Crystal & System & Functional & Remark & Result \\
\hline
hydroxylated monoclinic HfO$_{2}$(-111), with 2.3 terminal OH and 2.3 bridging OH per nm², after replacing 1.5 OH per nm² by Cl & surface unit cell of 1.31 nm² & HSE06//r2SCAN+rVV10 & - & E$_{VBM}$ − E$_{vac}$ of the slab -7.60 eV; lowest empty electronic level of the slab, measured from vacuum -1.81 eV \\
H-covered Si(111) with one adatom bound to each topmost Si & etch step (*Si)Si(OH)3 + H2O2(g) → *Si(OH) + Si(OH)4(g) (H2O2 breaking the last Si-Si back bond; once the site has reacted with 2 H2O), 1.15 nm² supercell & r2SCAN+rVV10 & its k-points omit Γ, so the gap may be too wide; may include the relief of strain in an etched pit & top of the slab's occupied states relative to vacuum at the end of the step, with any evolved gas removed -5.10 eV; slab LUMO energy vs. vacuum after reaction, with any gas-phase product removed -3.60 eV \\
α-quartz SiO2(0001) with 9.7 geminal silanols per nm² & etch step (*O)2SiF2 + H2O(g) + H2O(g) → (*O)SiF2(OH) + *OH + H2O(g) (H2O breaking the Si-O back bond, with a second H2O as the proton's relay), 1.44 nm² cell & r2SCAN+rVV10 & - & slab valence band maximum (VBM) including surface states, relative to vacuum, before reaction -8.17 eV; E$_{LUMO}$ − E$_{vac}$ of the slab before reaction -1.95 eV; outward dipole moment of the cell at the TS relative to the unreacted surface 0.35 e Å \\
amorphous Si$_{3}$N$_{4}$ surface with 4.3 NH$_{2}$ nm⁻² and 4.3 NH nm⁻² & inhibitor layer of 1,2,4-triazole (bound by triazole + NH2* → C2H2N3* + NH3), grafting density 0.9 molecules/nm², 1.16 nm² simulation cell & r2SCAN+rVV10 & one patch of a glass that a learned potential made; the slab has a lower form; this layer may not form & highest occupied state of the slab referenced to the vacuum level -5.08 eV; energy of the slab's lowest empty electronic level with the vacuum level at zero -1.13 eV \\
amorphous Al$_{2}$O$_{3}$ with 7.2×10¹⁴ OH/cm² & full inhibitor layer of butyl(dimethylamino)dimethylsilane (bound by SiMe2(nBu)(NMe2) + H* → SiC6H15* + C2H7N), grafting density 2.7 molecules/nm², 1.11 nm² simulation cell & r2SCAN+rVV10 & one patch of a glass that a learned potential made; the slab has a lower form & highest occupied state of the slab referenced to the vacuum level -6.27 eV; energy of the slab's lowest empty electronic level with the vacuum level at zero -2.28 eV \\